When Pb4SnSe4Te [Cm] is calculated with DFT-HSE06, the volume is 29.9 Å³ per atom.
When Ge$_4$C [R-3m] is calculated with PET-MAD-S 1.6 (machine-learned potential), the volume is 18.3 Å³ per atom.
We ran DFT-HSE06 on Ag2Ga2SO3 [C2] and found that its volume is 15.4 Å³ per atom.
We ran DFT-PBEsol on half-Heusler LiMgN and found that its volume is 10.2 Å³ per atom.